Na4TeSeO6 [P3, #143]
functional: DFT-PBEsol
formation enthalpy: -1.4 eV per atom

Ag2CuIn(11-20) [P3m1, #156], 8.9 Å film
functional: DFT-r2SCAN
remark: doubtful
N(E) within ~0.2 eV of EF: 0.396 states/eV per atom